First-principles data

Task: estimate the r2SCAN-D4/SMD//B3LYP-D4 result for the cleavage of the Si–N bond of the silicon nitride cluster model Si(NH₂)₂F-NHSiH₃ by HCl in aqueous solution (3 further explicit waters, etchant at 1 mol/L, its parts already together, an alternative to the lowest path found, associative path) (remark: this method missed its lab check; ωB97M-V's Si-N barriers are far below those from measured etch rates).
Answer: overall free-energy barrier ΔG‡ (25 °C, largest climb from the reactants or any earlier minimum) 75.6 kJ/mol

Q: What does PBEsol on HSE06 geometries give for Na on Al's site in α-Al2O3 (R-3c) (charge -1, spin 1/2, about C1 symmetry, nucleus: Al with 6 O at 1.78 to 2.03 Å, 1.96 Å from the atom with the most spin)?
A: The ∫(ρ↑ − ρ↓) dV over the atom's Voronoi cell is -0.004 electrons.

Task: estimate the RPBE//r2SCAN+rVV10 result for the reaction Br(g) → Br(surface) on initially unpassivated InP(110) with bromine adsorbed to an areal density of 10.9 atoms/nm² (1.47 nm² cell) (remark: r2SCAN+rVV10 missed its lab check on metals; a rebuilt layer, which a real surface needn't reach).
Answer: average reaction energy from zero to this coverage -2.11 eV

Q: What does rev-vdW-DF2 on r2SCAN+rVV10 geometries give for the reaction Si-O + HF → Si-F + H-O of one molecule with one Si-O bond in Y₂Si₂O₇ glass (lowest found in a search over such bonds) (remark: the same calculation in r2SCAN+rVV10 missed its lab check on reaction energies; a learned potential made the glass; the search is unsure in glasses with a metal)?
A: The reaction energy ΔE referenced to the isolated molecule and the bare glass, negative if favorable is -1.20 eV.

Q: What does r2SCAN give for the polar Pca2₁ phase of ZrO₂ with 6.25 cat.% Sc and 6.25 cat.% V (stress-free, one quasi-random Zr28Sc2V2O64 cell, uniform polarization reversal through the tetragonal structure) (remark: not checked against measurements)?
A: The polarization reversal barrier is 10.8 meV per formula unit, the energy of the switched state relative to the initial state, with the dopant sites unchanged is 0.9 meV per formula unit and the spontaneous polarisation along c, taken as half the switched charge is 38.4 μC cm⁻².

Q: What does r2SCAN+rVV10//rev-vdW-DF2 give for SiHCH₃(ads) → CH₃(ads) + SiH(ads) on Mo/Si-terminated t-MoSi₂(110) (remark: the same calculation in rev-vdW-DF2 missed its lab check)?
A: The forward barrier Ea,fwd, referenced to the adsorbed reactant is 1.09 eV.

Q: What does r2SCAN give for an O atom (bonded to 2 In, 1 Ga and 1 Zn; 2.97 Å from the defect) at interstitial H (charge -1; as a hydroxyl; nearest metals Ga at 2.5 Å, In at 2.7 Å, In at 3.0 Å, Ga at 3.1 Å and Zn at 3.1 Å) in a-InGaZnO (In:Ga:Zn = 1:2:1) (remark: not checked against measurements; a learned potential made the glass; it may ionize in a larger cell; metals trap two of the electrons, and in HSE06 such forms are almost never as stable as charge +1; without the cell's charged background, about 0.2 eV higher per unit of positive charge; with the core hole its sign may differ)?
A: The initial-state O 1s core-level shift (CLS) from the mean O binding energy in the defect-free film is -0.32 eV and the O 1s BE shift (initial state only, same atom, defective minus pristine) is -0.13 eV.

Q: What does r2SCAN+rVV10 give for a surface Ge atom (bonded to H and 2 Ge, and to C of the adsorbate; 1.4 Å below the adsorbate-free surface's top heavy atom) beside reacted CO (inserted into a surface Ge-Si bond) on Si0.5Ge0.5(100), with OH on each dimer's Si and H on its Ge, on alternate sides of the row (coverage 0.82 per nm²) (remark: one random arrangement of the alloy; other products may be lower)?
A: The Ge-H bond distance is 1.54 angstrom, the bonded Ge–Ge distance is 2.44 angstrom and the Ge–C(ads) bond length is 2.03 angstrom.

Q: What does rev-vdW-DF2 give for the reaction Mo(N(CH3)2)3(NH)* → Mo(N(CH3)2)2(NH)* + N(CH3)2* on Mo/N-terminated β-Mo2N(001)?
A: The transition-state Mo–N bond length for the bond being broken is 3.28 angstrom, the modulus of the imaginary harmonic frequency of the transition structure on a rigid slab is 123 cm-1, the net atomic Bader charges summed over the adsorbate in the transition state is -0.95 e and the ΔZPE‡ (forward) is -0.06 eV.

Task: estimate the r2SCAN+rVV10 result for ferroelectric orthorhombic (Pca2_1) ZrO₂(111) sandwiched between short-circuited Ag(111) electrodes (6 cation planes thick, fcc Ag strained to fit the film, abrupt single-domain model, polarization counted from cubic fluorite) (remark: the same calculation in HSE06 missed its lab check; the electrode is strained by up to 6.2%).
Answer: Schottky barrier for electrons ΦBn (P away from the contact) 1.64 eV, Schottky barrier for electrons ΦBn (P toward the contact) 1.16 eV, hole Schottky barrier height with polarization pointing away from the interface 2.77 eV and hole Schottky barrier height with polarization pointing toward the interface 3.25 eV

Q: What does transition-state theory on rev-vdW-DF2 with r2SCAN+rVV10's prefactor give for an adsorbed Pd monomer on ML 1T-ZrS₂ (remark: the same calculation in r2SCAN+rVV10 missed its lab check on barriers)?
A: The adatom hop rate per path along the easy diffusion direction at 25 °C is 0.38 s⁻¹, the adatom hop rate per path along the easy diffusion direction at 100 °C is 150 s⁻¹, the adatom hop rate per path along the easy diffusion direction at 250 °C is 130000 s⁻¹ and the adatom hop rate per path along the easy diffusion direction at 400 °C is 5.8e+06 s⁻¹.

Q: What does ωB97X-D3(BJ) give for the product-side complex in the gas-phase protolytic ligand exchange SiH₂I₂ + CH₃C(O)OH → SiH₂IOC(CH₃)(O) + HI (singlet)?
A: The length of the Si–I bond that is cleaved in the reaction is 4.35 angstrom, the Si-I Mayer bond order (bond broken by the reaction) is 0.00, the length of the H–O bond that is cleaved in the reaction is 2.48 angstrom, the H-O Mayer bond order (bond broken by the reaction) is 0.00, the Si-O bond distance (bond that forms during the reaction) is 1.68 angstrom and the Si-O Mayer bond order (bond formed by the reaction) is 1.09.

Q: What does r2SCAN give for Nb (Im3̄m) (in shear on (112) along [11-1], other stresses relaxed) (remark: the structure may change to another form before the highest stress; past the first instability in r2SCAN)?
A: The Cauchy shear stress at 31.5% shear strain is 12.5 GPa, the Cauchy shear stress at 35% shear strain is 13.4 GPa, the Cauchy shear stress at 38.5% shear strain is 13.9 GPa, the Cauchy shear stress at 42% shear strain is 14.0 GPa, the Cauchy shear stress at 43.8% shear strain is 13.8 GPa and the Cauchy shear stress at 45.5% shear strain is 12.3 GPa.

Task: estimate the RPBE//rev-vdW-DF2 result for Al(C₂H₅)₂Cl(ads) on RuAl(110) with Al/Ru termination (remark: the same calculation in rev-vdW-DF2 missed its lab check; some starts fell apart, so it may be short-lived).
Answer: adsorption energy E_ads (negative = bound) -0.75 eV and ΔE_form (ref. Al(s), CH₄(g), HCl(g), H₂(g)) 1.39 eV

Task: estimate the r2SCAN+rVV10 result for a free-standing (011) slab of polar orthorhombic (Pca21) ZrO₂ with 12 cation layers (polar axis c, with 3 H2O taken up on each face and 1 × (H⁺ taken off on the positive face and H⁺ added on the negative face) per 38 Å² cell) (remark: not checked against measurements; the bare film is only metastable; some molecules are loosely bound and turn easily; sensitive to the arrangement of H).
Answer: IE shift vs. bare film (from bulk Ev, avg. of both faces) -0.12 eV

Task: estimate the HSE06-D3(BJ)//r2SCAN+rVV10 result for the etch step HBr(g) → Br (on 1 Ga) + H (on 1 OH) (HBr splitting its H-Br bond, starting over Ga and O) on hydroxylated β-Ga₂O₃(010) with 5.8 terminal and 5.8 bridging OH per nm² (1.37 nm² cell) (remark: not checked against measurements).
Answer: pre-reaction adsorption energy (negative = favorable) -0.40 eV

Task: estimate the r2SCAN+rVV10 result for the reaction N-Zr(C5H5)(NMe2)2* + NH3 + NH3 → N-Zr(C5H5)(NH2)(NMe2)* + HNMe2 + NH3 (co-reactant's ligand exchange; following N-H* + ZrCp(NMe2)3 → N-Zr(C5H5)(NMe2)2* + HNMe2; the grafted Zr is bonded to one NH of the surface) on β-Si₃N₄(0001) surface with 6.0 NH₂/nm² and 6.0 NH/nm² (1.50 nm² cell).
Answer: slab HOMO energy vs. vacuum after reaction (any gas-phase product removed) -4.44 eV, energy of the slab's lowest unoccupied state relative to the vacuum level after reaction and removal of any gas-phase product -0.97 eV and Δμ⊥ per cell after the step vs. the surface before it (positive outward, any gas product removed) -0.08 e Å

Task: estimate the HSE06 result for interstitial H near the interface of Al2O3 on Ge(001) (2.2 Å into the Ge from interface 2, the lower (001) face of Ge against Al2O3, bonded to 1 O at charge +1, bonded to 1 Ge at charge -1) (remark: one site in one model; this method missed its lab check).
Answer: isotropic Ge-73 hyperfine coupling constant of the atom with the largest spin density, charge state 0 -97.0 MHz

Task: estimate the ωB97M-V//r2SCAN+rVV10 result for the reaction O-SiCl3* + H2O → O-SiCl2(OH)* + HCl (co-reactant's ligand exchange; following O-H* + SiCl4 → O-SiCl3* + HCl; the grafted Si is bonded to one O of the surface) on amorphous InGaZnO₄ surface with an OH density of 6.9 nm⁻² (1.16 nm² cell) (remark: r2SCAN+rVV10 missed its lab check on barriers; a lower path may exist; one patch of a glass that a learned potential made).
Answer: activation energy with respect to the adsorbed reactant 1.28 eV, transition-state energy relative to the separated reactants 0.55 eV and barrier for the back reaction of the adsorbed products 1.05 eV

Q: What does r2SCAN give for S dopant on the C sublattice at the Si-core Lomer dislocation (pure edge) in SiC (F4̄3m) (Burgers vector 1/2⟨110⟩, line along ⟨110⟩, glide plane (001), core structure: 5/7 ring, one defect per 12.3 Å of line) (remark: the crystal between the cell's cores is strongly sheared)?
A: The shortest interatomic distance to S at the core in charge state +2 is 2.26 angstrom, the Loewdin partial charge of the sulfur atom at the dislocation core, for overall defect charge +2 is -0.14 e, the distance from the dislocation core center to the most stable site, q = +2 is 1.1 angstrom and the excess Voronoi cell volume in the defect-free core at its preferred segregation site (charge state +2) is 32.7 %.

Task: estimate the HISS result for the Ge_Si-Sn_Si complex in alpha-quartz SiO₂ (P3₂21) (net spin 1 μB at charge -1 and 0 μB at charge -2) (remark: the same atoms are lower as another defect).
Answer: ΔQ in the one-dimensional configuration coordinate diagram (-1/-2) 3.89 amu^½ Å and maximum atomic displacement between charge states -1 and -2 0.33 angstrom

Q: What does CCSD(T)//ωB97X-D3(BJ) give for gaseous SnCl4(PH3) (name: tetrachloro(phosphine)tin) (remark: not checked against measurements; DFT may falsely share the charge between the ion's pieces)?
A: The ionization energy (adiabatic, cation in loosely held pieces) is 9.27 eV.

Q: What does HSE06 (partly with r2SCAN force constants) + T-matrix give for the point defect As_N in wurtzite InN (neutral) (remark: not checked against measurements)?
A: The lowest resonance frequency of phonon scattering from scattering phase shifts, sharp and broad resonances alike is 2.1 THz.

Q: What does ωB97X-D3(BJ) give for gaseous VO(CH3CH(CH3)O)Cl2?
A: The dipole moment is 4.12 D.

Q: What does r2SCAN ΔSCF on r2SCAN+rVV10 geometries give for a Cl atom (bonded to Mo; one of 2 alike) of intact adsorbed MoOCl4 on bare anatase TiO2(101) (coverage 0.86 per nm²) (remark: not checked against measurements; partly dissociated, with a bond stretched by over 18%; at best metastable, as a reacted form is lower; less sure, as electrons probably drifted into a level that the hole pulls down)?
A: The Cl 2p3/2 XPS chemical shift referenced to the Cl atom bonded to Mo in the free MoOCl₄ molecule is -1.83 eV and the screening contribution to the Cl 2p3/2 binding energy shift with respect to Cl bound to Mo in gaseous MoOCl₄ is -1.34 eV.

Task: estimate the HSE06 on r2SCAN geometries result for an O atom (bonded to 1 In and 2 Ga; to 2 In and 2 Ga without the defect; 2.68 Å from the defect) at an O vacancy holding one H (charge +1; as H on metal; the missing O was bonded to 2 In and 2 Ga; nearest metals Ga at 1.8 Å, In at 2.2 Å, Ga at 2.3 Å, In at 2.4 Å and Ga at 3.4 Å) in In-Ga-O in the amorphous phase (In:Ga at. ratio 2:1) (remark: such values missed their lab check; a learned potential made the glass; the structure isn't a minimum in HSE06).
Answer: ¹⁷O quadrupolar coupling constant C_Q 4.90 MHz

Task: estimate the optB86b-vdW on r2SCAN geometries result for the point defect Hf_Mo in MoP (P6̄m2) (rich limits set by the pure elements or spontaneous vacancies, ignoring other compounds) (remark: not checked against measurements).
Answer: dissolution energy of Hf from bulk Hf (Mo-rich) -0.64 eV and dissolution energy of Hf from bulk Hf (P-rich) -2.01 eV

Q: What does r2SCAN give for an O atom (bonded to 3 In; 2.11 Å from the defect) at interstitial H (charge +1; as a hydroxyl; nearest metals Zn at 2.4 Å, In at 2.6 Å, In at 2.7 Å, In at 2.8 Å and In at 3.4 Å) in a-InGaZnO (In:Ga:Zn = 3:1:1) (remark: not checked against measurements; a learned potential made the glass; without the cell's charged background, about 0.2 eV higher per unit of positive charge; with the core hole its sign may differ)?
A: The initial-state O 1s core-level shift (CLS) from the mean O binding energy in the defect-free film is -0.44 eV and the O 1s BE shift (initial state only, same atom, defective minus pristine) is 0.11 eV.

Q: What does RPBE//rev-vdW-DF2 give for NH₂ adlayer on Al-terminated NiAl(100) (1.0 nm² cell) (remark: not checked against measurements)?
A: The adlayer formation energy per adsorbate at 1.0/nm², with gaseous NH₃ and H₂ as reference states is -1.36 eV, the adlayer formation energy per adsorbate at 4.0/nm², with gaseous NH₃ and H₂ as reference states is -1.14 eV, the adlayer formation energy per adsorbate at 6.0/nm², with gaseous NH₃ and H₂ as reference states is -0.98 eV, the adlayer formation energy per adsorbate at 8.0/nm², with gaseous NH₃ and H₂ as reference states is -0.84 eV, the adlayer formation energy per adsorbate at 10.0/nm², with gaseous NH₃ and H₂ as reference states is -0.68 eV and the adlayer formation energy per adsorbate at 12.1/nm², with gaseous NH₃ and H₂ as reference states is -0.54 eV.

Task: estimate the RPBE-D3(0) on r2SCAN+rVV10 geometries result for one hydrogen atom on free-standing monolayer hexagonal BN with a four-atom pore made by removing one N and its three neighbours (remark: barely checked against measurements).
Answer: energy released on binding the free atom at its most stable site 3.98 eV, relative energy at the most stable site, ½ H₂ reference -1.70 eV and energy of the most stable site referenced to the pristine-sheet adatom -3.94 eV

Task: estimate the DD-PBE0 on HSE06 geometries result for the S_Si-S_Si complex in diamond cubic Si (Fd3̄m) (charge +1, spin 1/2, about D3d symmetry, nucleus: Si with 4 Si at 2.35 to 2.36 Å, 4.51 Å from the atom with the most spin, mean of 6 alike) (remark: probably depends on the cell's size; sensitive to the k-mesh).
Answer: ∫(ρ↑ − ρ↓) dV over the atom's Voronoi cell 0.002 electrons

Q: What does rev-vdW-DF2 give for the SiFI adsorbate on the Si termination of HfSi(210) (axis convention b < c < a)?
A: The sum of net atomic Bader charges over the adsorbate is -0.48 e, the work-function difference between the surface with and without the adsorbate, one adsorbate per 1.07 nm² is 0.31 eV and the harmonic ν_max of the adsorbate is 788 cm-1.